DFT results

[r²SCAN+U+rVV10 shifted to the HSE06 gap] triclinic CrGaF3 (space group #2): absorption coefficient at 589 nm from direct transitions = 0.00 per μm, ideal PCE at 0.5 μm absorber thickness (direct transitions only) = 17.3 %
[r²SCAN shifted to the HSE06 gap+SOC] cubic TlLiNaSb (space group #216): absorption coefficient at 589 nm from direct transitions = 97 per μm, ideal PCE at 0.5 μm absorber thickness (direct transitions only) = 2.0 %
[r²SCAN+rVV10 shifted to the HSE06 gap] cubic AgFr2SbI6 (space group #225): absorption coefficient at 589 nm from direct transitions = 23 per μm, ideal PCE at 0.5 μm absorber thickness (direct transitions only) = 7.2 %
[r²SCAN+U shifted to the HSE06 gap] cubic FeLaBa2O6 (space group #225): absorption coefficient at 589 nm from direct transitions = 0.00 per μm, ideal PCE at 0.5 μm absorber thickness (direct transitions only) = 8.5 %
[r²SCAN+rVV10 shifted to the HSE06 gap] KNa2Sb (space group Fm-3m): absorption coefficient at 589 nm from direct transitions = 4.9 per μm, ideal PCE at 0.5 μm absorber thickness (direct transitions only) = 29.7 %
[r²SCAN+rVV10 shifted to the HSE06 gap] cubic TiAg3RbSe4 (space group #215): absorption coefficient at 589 nm from direct transitions = 0.00 per μm, ideal PCE at 0.5 μm absorber thickness (direct transitions only) = 4.5 %
[r²SCAN+rVV10 shifted to the HSE06 gap] cubic URbS3 (space group #221): absorption coefficient at 589 nm from direct transitions = 28 per μm, ideal PCE at 0.5 μm absorber thickness (direct transitions only) = 30.7 %
[r²SCAN+rVV10 shifted to the HSE06 gap] vacancy-ordered double perovskite PtRb2I6: absorption coefficient at 589 nm from direct transitions = 11 per μm, ideal PCE at 0.5 μm absorber thickness (direct transitions only) = 14.4 %
[r²SCAN shifted to the HSE06 gap] cubic NiGdSb (space group #216): absorption coefficient at 589 nm from direct transitions = 51 per μm, ideal PCE at 0.5 μm absorber thickness (direct transitions only) = 5.0 %
[r²SCAN shifted to the HSE06 gap] Sc2WH6 (space group Fm-3m): absorption coefficient at 589 nm from direct transitions = 15 per μm, ideal PCE at 0.5 μm absorber thickness (direct transitions only) = 29.2 %
[r²SCAN+rVV10 shifted to the HSE06 gap] Fr2AgAmBr6 (space group Fm-3m): absorption coefficient at 589 nm from direct transitions = 2.8 per μm, ideal PCE at 0.5 μm absorber thickness (direct transitions only) = 18.4 %
[r²SCAN+rVV10 shifted to the HSE06 gap] cubic BiRhTh (space group #216): absorption coefficient at 589 nm from direct transitions = 75 per μm, ideal PCE at 0.5 μm absorber thickness (direct transitions only) = 27.9 %
[r²SCAN+rVV10 shifted to the HSE06 gap] cubic AuBaP (space group #198): absorption coefficient at 589 nm from direct transitions = 23 per μm, ideal PCE at 0.5 μm absorber thickness (direct transitions only) = 27.2 %
[r²SCAN shifted to the HSE06 gap] cubic SnAuLa (space group #216): absorption coefficient at 589 nm from direct transitions = 70 per μm, ideal PCE at 0.5 μm absorber thickness (direct transitions only) = 4.2 %
[r²SCAN shifted to the HSE06 gap] cubic ZnLiP (space group #216): absorption coefficient at 589 nm from direct transitions = 0.00 per μm, ideal PCE at 0.5 μm absorber thickness (direct transitions only) = 6.8 %
[r²SCAN shifted to the HSE06 gap] VRuAs (space group F-43m): absorption coefficient at 589 nm from direct transitions = 61 per μm, ideal PCE at 0.5 μm absorber thickness (direct transitions only) = 12.6 %
[r²SCAN+rVV10 shifted to the HSE06 gap] cubic PtCeSb (space group #216): absorption coefficient at 589 nm from direct transitions = 23 per μm, ideal PCE at 0.5 μm absorber thickness (direct transitions only) = 26.0 %
[r²SCAN+U+rVV10 shifted to the HSE06 gap] cubic CrTlCs2I6 (space group #225): absorption coefficient at 589 nm from direct transitions = 35 per μm, ideal PCE at 0.5 μm absorber thickness (direct transitions only) = 24.5 %
[r²SCAN shifted to the HSE06 gap] cubic CuBaP (space group #198): absorption coefficient at 589 nm from direct transitions = 24 per μm, ideal PCE at 0.5 μm absorber thickness (direct transitions only) = 23.4 %
[r²SCAN+U shifted to the HSE06 gap] cubic MoCoSr2O6 (space group #225): absorption coefficient at 589 nm from direct transitions = 0.00 per μm, ideal PCE at 0.5 μm absorber thickness (direct transitions only) = 8.7 %
[r²SCAN+rVV10 shifted to the HSE06 gap] cubic AgCs2AsBr6 (space group #225): absorption coefficient at 589 nm from direct transitions = 0.00 per μm, ideal PCE at 0.5 μm absorber thickness (direct transitions only) = 4.5 %
[r²SCAN shifted to the HSE06 gap] cubic RhTaGe (space group #216): absorption coefficient at 589 nm from direct transitions = 0.00 per μm, ideal PCE at 0.5 μm absorber thickness (direct transitions only) = 12.5 %
[r²SCAN shifted to the HSE06 gap] cubic AlNiHfLi (space group #216): absorption coefficient at 589 nm from direct transitions = 74 per μm, ideal PCE at 0.5 μm absorber thickness (direct transitions only) = 16.8 %
[r²SCAN+U shifted to the HSE06 gap] cubic VMnTl2F6 (space group #225): absorption coefficient at 589 nm from direct transitions = 0.00 per μm, ideal PCE at 0.5 μm absorber thickness (direct transitions only) = 3.4 %